Simulation summary

| compound | system | method | remark | d_avg of the bonds involved in the stretching mode [Å] | axial component of the bond's Cartesian interatomic force constant [eV/Å²] |
|---|---|---|---|---|---|
| Ir(111), with a quarter layer of O in fcc hollows (2×2) | band of the Ru-O stretch of O bonded to two Ir and Ru (one mode per cell) at the reacting site after the step RuCp2 → Ru(C5H5)* + C5H5*, 1.0 nm² cell | r²SCAN+rVV10 | the product may have lower forms | 1.983 | 8.1 |